First-principles data

Q: What does ωB97M-V/SMD//B3LYP-D4 with 12 explicit outer waters give for aqueous C4H5O4⁻ (singlet, protonated at carboxyl O; ligand, in any protonation state: succinate)?
A: The ⟨Σq_IAO⟩ of the outer waters is -0.28 e.